r²SCAN+U+rVV10 predicts that sodium silver manganese bromide (NaAgMnBr₆) (P312) has a spacing between the uppermost valence band and the next one of like spin of 0.00 eV.
DFT (r2SCAN) predicts that calcium gadolinium oxide (CaGd₂O₄) (Cmcm) has a spacing between the uppermost valence band and the next one of like spin of 0.01 eV.
r²SCAN+U predicts that copper cobalt plutonium oxide (CuCoPu₂O₈) (Cmmm) has a spacing between the uppermost valence band and the next one of like spin of 0.11 eV.
r²SCAN+rVV10 predicts that Gd₂SnAt₂ (P-3m1) has a spacing between the uppermost valence band and the next one of like spin of 0.00 eV.
r²SCAN+rVV10 gives Cs₂NbI₄F₂ (I4/mmm) a spacing between the uppermost valence band and the next one of like spin of 0.74 eV.
r²SCAN+rVV10 predicts that Tl3RhF7 (P1) has a spacing between the uppermost valence band and the next one of like spin of 0.05 eV.
r²SCAN+U gives BiNiNpO6 (P-31c) a spacing between the uppermost valence band and the next one of like spin of 0.17 eV.
r²SCAN+U gives MgAlCrO₄ spinel (Imma) a spacing between the uppermost valence band and the next one of like spin of 0.00 eV.
r²SCAN+rVV10 gives cesium silver ruthenium chloride (CsAgRuCl₆) (C2) a spacing between the uppermost valence band and the next one of like spin of 0.21 eV.
r²SCAN+rVV10 gives 2H-TaS₂ (P6₃/mmc) a spacing between the uppermost valence band and the next one of like spin of 0.00 eV.
r²SCAN+rVV10 gives cesium silver osmium bromide (CsAgOsBr₆) (P312) a spacing between the uppermost valence band and the next one of like spin of 0.28 eV.
r²SCAN+rVV10 predicts that K3USn2Te6 (C2/m) has a spacing between the uppermost valence band and the next one of like spin of 0.08 eV.
r²SCAN+U gives chromium tantalum oxide (CrTaO₄) (P2/c) a spacing between the uppermost valence band and the next one of like spin of 0.13 eV.
DFT (r2SCAN) predicts that Eu₇Cl₂F₁₂ (P-6) has a spacing between the uppermost valence band and the next one of like spin of 0.00 eV.
DFT (r2SCAN) predicts that Cu2O(SO4) (C2/m) has a spacing between the uppermost valence band and the next one of like spin of 0.00 eV.
r²SCAN+U+rVV10 predicts that cesium lithium molybdenum bromide (Cs₂LiMoBr₆) (Fm-3m) has a spacing between the uppermost valence band and the next one of like spin of 0.13 eV.
r²SCAN+U predicts that Ga2CrSbO8 (Cmmm) has a spacing between the uppermost valence band and the next one of like spin of 0.20 eV.
DFT (r2SCAN) gives CaBi2RuO6 (C2) a spacing between the uppermost valence band and the next one of like spin of 0.39 eV.
DFT (r2SCAN) predicts that barium strontium copper oxide (BaSrCuO₃) (C2/m) has a spacing between the uppermost valence band and the next one of like spin of 0.00 eV.
r²SCAN+rVV10 predicts that monoclinic MnSb₂S₄ (C2/m) has a spacing between the uppermost valence band and the next one of like spin of 0.09 eV.
DFT (r2SCAN) gives La₂MnZnAs₂O₂ (P-4m2) a spacing between the uppermost valence band and the next one of like spin of 0.00 eV.
r²SCAN+U predicts that francium nickel palladium fluoride (FrNiPdF₅) (Imma) has a spacing between the uppermost valence band and the next one of like spin of 0.72 eV.
r²SCAN+rVV10 gives thallium lead uranium sulfide (Tl₂Pb₃US₆) (C2/m) a spacing between the uppermost valence band and the next one of like spin of 0.00 eV.
r²SCAN+U predicts that YFeGe₂O₇ (C2/m) has a spacing between the uppermost valence band and the next one of like spin of 0.00 eV.